DFT results

Crystal	Space group	System	Method	Result
Mo2 Ta5	R-3m	(0001) surface, 19.5 Å thick film	TM	vacuum work function 3.71 eV
Na2 Nb1 O6 Ta1	R3	-	DFT-r2SCAN	highest Γ-point phonon frequency of the simulation cell 933.9 cm-1; mixing enthalpy with respect to R3c NaTaO3 and R3c NaNbO3 2.405 meV atom⁻¹